Calculated properties

formula	space group	case	method	remark	result
(OH + H)/Si₀.₅Ge₀.₅(100) (one Si–OH and one Ge–H per dimer, alternate sides of the row)	-	etch step (*Ge)2(*GeH)Si(OH) + HF(g) + H2O(g) → (*Ge)(*GeH)SiF(OH) + *GeH + H2O(g) (HF breaking the Si-Ge back bond, with H2O as the proton's relay), at the Si that starts bonded to O at 1.66, Ge at 2.39, Ge at 2.39 and Ge at 2.46 Å, whose 2.39 Å bond breaks, 1.22 nm² cell	RPBE//r2SCAN+rVV10	r2SCAN+rVV10 missed its lab check on barriers; a lower path may exist; one random arrangement of the alloy	activation barrier (from the adsorbed state) 1.80 eV; transition-state energy (relative to the separated reactants) 1.24 eV; reverse barrier (from the adsorbed products) 1.57 eV
inward diffusion of H at the Mo(100) surface	-	the most weakly bound atom of an adsorbed layer of 15.1 H atoms/nm² (12 per cell), with the others left on the surface, from its most stable site on the surface to that up to 2.15 Å deep	RPBE on rescaled rev-vdW-DF2 geometries	not checked against measurements	overall barrier (without zero-point energy) 1.08 eV
cleavage of the Sc–N bond by aqueous F⁻ in the ScF₂(H₂O)-NHSc(OH)₂(H₂O) cluster model of ScN	-	3 further explicit waters, etchant at 1 mol/L, a path on which the metal first binds the new group	ωB97M-V/SMD//B3LYP-D4	this method missed its lab check; the change with temperature is unreliable; the metal has fewer neighbors than in many solids, so may react far more easily than its film; the metal may hold too few waters; ωB97M-V's barriers on metals are below measured ones; forms with a further bridge, which can be much lower, were left out	Gibbs energy barrier at 80 °C (largest rise from the reactants or any minimum reached first) 46.8 kJ/mol; log10 of the Eyring rate per bond in s⁻¹ (80 °C, 1 mol/L of etchant) 5.9
interstitial H near the Ge(001)/HfO₂ interface	-	1.4 Å into the amorphous HfO2 from interface 2, the lower (001) face of Ge against HfO2, bonded to 1 O at charge +1, bonded to 2 Hf at charge -1, Fermi level at the VBM of Ge, against H2 molecules	r2SCAN	one site in one model; includes a wider rearrangement of the stack; its depth differs with its charge; not checked against measurements	formation energy (charge -1) 2.44 eV
C	Fd-3m	Ru on C's site, charge -1, spin 1/2, about C3v symmetry, nucleus: C with 3 C at 1.49 to 1.51 Å and 1 Ru at 1.83 Å, 1.83 Å from the atom with the most spin, mean of 3 alike	PBEsol on HSE06 geometries	-	isotropic ¹³C hyperfine coupling a 1.28 MHz; axial ¹³C hyperfine coupling b (A∥ = a + 2b) 2.26 MHz; net spin on the atom (in its Voronoi cell) 0.028 electrons
elementary step COH* → CO* + H* on the Al/Cu-terminated η2-CuAl(001) surface, with cell axes ordered b < c < a	-	-	harmonic transition-state theory on RPBE//rev-vdW-DF2	-	log10 of the forward rate constant in s⁻¹ (200 °C) 6.5; log10 of the forward rate constant in s⁻¹ (300 °C) 7.6; log10 of the forward rate constant in s⁻¹ (400 °C) 8.4; log10 of the backward rate constant in s⁻¹ (300 °C, per site at unit coverages) -4.8
clean Cu(100)	-	ordered monolayer of the amine C10H6F17N (R-NH2 → RNH2*, R = 1H,1H,2H,2H-perfluorodecyl), 2.63 molecules per nm², 1 per cell	rev-vdW-DF2	this kind of calculation missed its lab check; such changes were mostly too negative	change in work function on coating -0.98 eV
extra W atom in organosilicate glass (SiCOH) with CH₂ as a quarter of its bridges	-	charge +2, mean over cells' lowest sites	r2SCAN	this method missed its lab check; the glass is a bond-switching model	distance from W to its nearest atom 1.83 Å
monoclinic ZrO2	P21/c	Si on Zr's site next to a vacancy of O, charge +1, spin 1/2, on the O site with 3 Zr at a mean 2.09 Å, about C1 symmetry, nucleus: Zr with 6 O at 2.03 to 2.29 Å, with the most spin	DD-PBE0 on HSE06 geometries	this charge is never the stable one	net spin on the atom (in its Voronoi cell) 0.326 electrons
Pca2₁ ZrO₂ with 6.25% Y on cation sites and 3.12% Cl on anion sites	-	stress-free, one quasi-random Zr30Y2O62Cl2 cell, uniform polarization reversal with the polar and spacer layers swapping roles	r2SCAN+rVV10	not checked against measurements; the band's highest image may be no saddle; another path to the same state is lower	switching barrier 90.5 meV per formula unit
tetragonal SrTiO3	I4/mcm	Os on Ti's site, net spin 1 μB at charge +3 and 2 μB at charge +2	HISS + one-dimensional multiphonon theory with HSE06 coupling	depends on the cell's size; may include a distortion of the host itself; from an extrapolated curve; other routes probably dominate; such values missed their lab check badly, and real capture can be far faster	direct multiphonon capture cross-section at 300 K (electron capture at charge +3) 3.1e-23 cm²
rutile (titanium dioxide)	-	titanium-site rhodium (Rh_Ti), charge +2, spin 3/2, about C2 symmetry	r2SCAN on HSE06 geometries	the ground state is unsure	net spin on all the O atoms 1.77 electrons; net spin on all the Rh atoms 1.28 electrons; net spin on all the Ti atoms -0.06 electrons
BaF2	Fm-3m	fluorite-type structure, in shear on (111) along [11-2], other stresses relaxed	r2SCAN	past the first instability in r2SCAN	shortest F-F distance (among the unstrained crystal's neighbours, at the highest stress) 2.52 Å; longest F-F distance (among the unstrained crystal's neighbours, at the highest stress) 3.44 Å; shortest Ba-F distance (among the unstrained crystal's neighbours, at the highest stress) 2.58 Å; longest Ba-F distance (among the unstrained crystal's neighbours, at the highest stress) 2.93 Å
NH₂NH adsorbed on Ir(211) with a precoverage of 1.8 CH₂CHCH₂ nm⁻²	-	1.09 nm² cell	rev-vdW-DF2	-	net Bader charge on the adsorbate -0.15 e; work function change on adsorption -0.32 eV; highest harmonic wavenumber of the adsorbate 3358 cm-1
solid Mn(C4H11NO)(acac)2 (C4H11NO has SMILES CN(C)CCO)	-	molecular crystal, space group P-1, 2 formula units per primitive cell	rev-vdW-DF2	-	density 1.329 g/cm³; lowest optical phonon wavenumber at Γ 34 cm-1
h-boron nitride	-	beryllium–carbon defect pair (Be_B–C_B), at the measured lattice, charge -1, Cs symmetry	PBEsol	-	mean distance from C to 2 N neighbours (for the defect's C) 1.377 Å
amorphous In-Ga mixed oxide with a molar In-to-Ga ratio of 1:2	-	Ga atom (bonded to 5 O; 3.25 Å from the defect) at interstitial H (charge +1; as a hydroxyl; nearest metals Ga at 2.2 Å, Ga at 2.4 Å, Ga at 2.5 Å, In at 2.9 Å and Ga at 3.3 Å)	LAK on r2SCAN geometries	such values missed their lab check; a learned potential made the glass	quadrupole coupling C_Q of ⁷¹Ga -13.8 MHz
fluorinated (-111) facet of m-HfO₂ (θ_F = 18.3 nm⁻²)	-	surface Hf atom (bonded to 4 F and 4 O; 2.2 Å below the adsorbate-free surface's top heavy atom) beside intact adsorbed ClF3, coverage 0.76 per nm²	r2SCAN ΔSCF on r2SCAN+rVV10 geometries	its lab check passed, but had no case like this; the surface is metastable, as it has a lower form; partly dissociated, with a bond stretched by over 18%; its calibration, in a metal, may not carry over; a bond of the surface opens; less sure for a transition metal in a compound	core-level Hf 4f7/2 binding energy (from the vacuum level of the adsorbate-free surface, calibrated to one measured line) 24.77 eV
gaseous MnO2F	-	name: fluorodioxomanganese	G0W0@ωB97X-D3(BJ)//ωB97X-D3(BJ)	not checked against measurements; a ground state's spin is unsure	binding energy of occupied level 1 (counted from the highest, with levels of like energy grouped) 11.8 eV; binding energy of occupied level 2 (counted from the highest, with levels of like energy grouped) 12.5 eV; binding energy of occupied level 3 (counted from the highest, with levels of like energy grouped) 12.8 eV; binding energy of occupied level 4 (counted from the highest, with levels of like energy grouped) 13.1 eV; binding energy of occupied level 5 (counted from the highest, with levels of like energy grouped) 13.9 eV; binding energy of occupied level 6 (counted from the highest, with levels of like energy grouped) 14.2 eV
monoclinic (P21/c) HfO2 with S on 3.12% of the anion sites	-	stress-free, Hf32O62S2 cell	r2SCAN	not checked against measurements	shortest edge of the pseudocubic cell 5.132 Å; middle edge of the pseudocubic cell 5.242 Å; longest edge of the pseudocubic cell 5.251 Å
hydroxylated (111)-oriented slab of bixbyite In₂O₃ with 3.4 bridged OH groups per nm²	-	surface In atom (bonded to 5 O, and to O of the adsorbate; 1.3 Å below the adsorbate-free surface's top heavy atom) beside reacted acetylacetone (enol) (split into C5H7O2 (on In) and H (on O)), coverage 0.56 per nm²	PBEsol ΔSCF on r2SCAN+rVV10 geometries	its calibration, in a metal, may not carry over; other products may be lower	core-level In 3d5/2 binding energy (from the vacuum level of the adsorbate-free surface, calibrated to one measured line) 448.65 eV
a-In–Ga–Zn–O with cation ratio In:Ga:Zn = 3:2:1	-	O atom (bonded to 4 In at 2.11 to 2.40 Å), defect-free, quenched sample 7	HSE06 on r2SCAN geometries	such values missed their lab check; a learned potential made the glass	quadrupole coupling C_Q of ¹⁷O -3.01 MHz
P42/nmc tetragonal HfO₂:(Gd,F), Gd on 12.5% of cation sites, F on 6.25% of anion sites	-	stress-free, one quasi-random Hf28Gd4O60F4 cell	HSE06	not checked against measurements; the tetragonal cell is distorted, and is tetragonal only on average	shortest edge of the pseudocubic cell 5.125 Å; middle edge of the pseudocubic cell 5.143 Å; longest edge of the pseudocubic cell 5.220 Å
bare Pt(111)	-	surface Pt atom (bonded to 9 Pt, and to C and Mo of the adsorbate; 0.1 Å above the adsorbate-free surface's top heavy atom; one of 2 alike) beside reacted Mo(CO)6 (split into C5MoO5 (on Pt) and CO (on Pt)), coverage 0.94 per nm²	r2SCAN ΔSCF on r2SCAN+rVV10 geometries	its lab check passed, but had no case like this; other products may be lower	core-level Pt 4f7/2 binding energy (from the Fermi level, calibrated to one measured line) 71.38 eV; core-level Pt 4f7/2 binding-energy shift (relative to the substrate's own line) 0.32 eV; initial-state part of the Pt 4f7/2 shift (relative to the substrate's own line) 0.13 eV; final-state (screening) part of the Pt 4f7/2 shift (relative to the substrate's own line) 0.19 eV
a-In–Ga–Zn–O with cation ratio In:Ga:Zn = 10:1:1	-	O atom (bonded to 4 In; 3.97 Å from the defect) at interstitial H (charge -1; as H on metal; nearest metals In at 1.8 Å, In at 2.6 Å, In at 2.9 Å, In at 3.0 Å and In at 3.1 Å)	r2SCAN	not checked against measurements; a learned potential made the glass; the structure isn't a minimum in HSE06; usually not the lowest form at this charge; without the cell's charged background, about 0.2 eV higher per unit of positive charge; with the core hole its sign may differ	initial-state O 1s binding-energy shift (relative to its element's mean in the defect-free film) -0.44 eV; initial-state O 1s binding-energy shift (relative to the same atom without the defect) -0.04 eV
the reaction Si2Cl6* → SiCl2SiCl3* + Cl* on Si-terminated NbSi2(10-12) precovered with 3.3 N(CH3)2 per nm²	-	1.53 nm² cell	harmonic transition-state theory on r2SCAN+rVV10//rev-vdW-DF2	the same calculation in rev-vdW-DF2 missed its lab check on clean surfaces' barriers; an adsorbed state may be short-lived; the layer rearranges into a higher form than its reference, and a lower one may exist; the search may have missed a lower arrangement of the layer; getting through the layer probably has a higher barrier; may be too fast, as any rise to the separated fragments isn't counted	log10 of the forward rate constant in s⁻¹ (200 °C) 11.9; log10 of the forward rate constant in s⁻¹ (300 °C) 11.9; log10 of the forward rate constant in s⁻¹ (400 °C) 12.0
gaseous Bi(OMe)3	-	name: trimethoxobismuth	G0W0@ωB97X-D3(BJ)//ωB97X-D3(BJ)	not checked against measurements	binding energy of occupied level 8 (counted from the highest, with levels of like energy grouped) 15.7 eV; binding energy of occupied level 9 (counted from the highest, with levels of like energy grouped) 18.9 eV; binding energy of occupied level 10 (counted from the highest, with levels of like energy grouped) 21.6 eV; binding energy of occupied level 11 (counted from the highest, with levels of like energy grouped) 22.2 eV; binding energy of occupied level 12 (counted from the highest, with levels of like energy grouped) 29.7 eV; binding energy of occupied level 13 (counted from the highest, with levels of like energy grouped) 30.4 eV
a-In–Ga–Zn–O with cation ratio In:Ga:Zn = 1:3:6	-	Ga atom (bonded to 4 O; 3.86 Å from the defect) at interstitial H (charge -1; as a hydroxyl; nearest metals Ga at 2.3 Å, Zn at 2.3 Å, Zn at 2.6 Å, Zn at 2.7 Å and Zn at 2.8 Å)	r2SCAN	such values missed their lab check; a learned potential made the glass; metals trap two of the electrons, and in HSE06 such forms are almost never as stable as charge +1	quadrupole coupling C_Q of ⁷¹Ga 22.4 MHz; field-gradient asymmetry η 0.34
ZnO (zinc oxide)	-	sulfur–vacancy defect pair (S_O–v_Zn), charge +1, spin 1/2, about C1 symmetry, nucleus: O with 1 S at 1.63 Å and 2 Zn at 2.09 to 2.14 Å, 1.63 Å from the atom with the most spin	HSE06	-	net p spin on the atom (in its PAW sphere) 0.071 electrons
gas-phase dissociative electron attachment e⁻ + MgCp2 → MgCp⁻ + Cp	-	-	CCSD(T)//ωB97X-D3(BJ)	not checked against measurements	thermochemical threshold energy at 0 K 2.58 eV
α-cristobalite SiO₂(101) surface with 4.9 single silanol groups per nm²	-	band of the C-C stretch of CH bonded to two C and Ru (mixed with the bend of CH bonded to two C and Ru; the higher in wavenumber of 2 such; 2 modes per cell) at the reacting site before the step O-Ru(C5H5)(CO)2* + H2O → O-Ru(OH)(CO)2* + CpH (earlier: RuCpEt(CO)2 binds at O-H and loses Et as C2H6), 1.6 nm² cell	rev-vdW-DF2	not checked against measurements	infrared intensity (per cell, field normal to the surface) 0.4 km/mol
bare Al(111)	-	Cl atom (bonded to Ta, and to Al of the surface; Cl-Ta 2.46 Å, Cl-surface Al 2.59 Å) of intact adsorbed TaCl5, coverage 0.91 per nm²	PBEsol ΔSCF on r2SCAN+rVV10 geometries	its lab check passed, but had no case like this	core-level Cl 2p3/2 binding energy (from the Fermi level, calibrated to one measured line) 198.49 eV